formula  space group  functional  remark  result
Rb3OBr  Pm-3m  DFT (PBEsol)  -  hole mass (harmonic mean over directions) 0.865 m_e; shear modulus (Hill average) 11.26 GPa; Young's modulus (Hill average) 28.15 GPa; elastic constant C11 42.42 GPa; elastic constant C12 6.91 GPa
K$_2$RbCsCl$_4$  P2/m  WC  doubtful  hole mass (harmonic mean over directions) 1.676 m_e
BaLi$_2$Se$_2$  I4/mmm  rSCAN  -  hole mass (harmonic mean over directions) 0.644 m_e
AlInSc$_2$N$_4$  Cmmm  DFT (PBEsol)  -  hole mass (harmonic mean over directions) 0.301 m_e; shear modulus (Hill average) 144.7 GPa; Young's modulus (Hill average) 352.9 GPa; Poisson's ratio (Hill average) 0.219; longitudinal speed of sound in a polycrystal 8.536 km/s